Computed values

α-cristobalite SiO2(101) with 2.4 OSiMe3 and 2.4 OH per nm², surface C atom (bonded to 3 H, and to N of the adsorbate; 1.6 Å below the adsorbate-free surface's top heavy atom) beside reacted NF3 (split into CH3F2N (with CH3 from the slab, with no bond to the surface) and F (on Si)), coverage 0.61 per nm² by r²SCAN+rVV10 (remark: one of several forms of this termination; other products may be lower) → carbon–hydrogen bond length 1.09 Å, carbon–nitrogen bond distance to the adsorbate 1.45 Å